Computed values

[DFT-r2SCAN] a-InGaZnO₄ cooled at a rate of 270 × 10¹² K/s, O atom (bonded to 2 In, 1 Ga and 1 Zn; 2.89 Å from the defect) at interstitial H (charge -1; as H on metal; nearest metals Zn at 1.7 Å, In at 1.9 Å, Zn at 2.6 Å, Ga at 2.8 Å and Ga at 3.0 Å) (remark: such values missed their lab check; a learned potential made the glass; usually not the lowest form at this charge; the sign means little, as η is near 1): NQCC C_Q for ¹⁷O = -2.86 MHz, electric field gradient asymmetry parameter = 0.96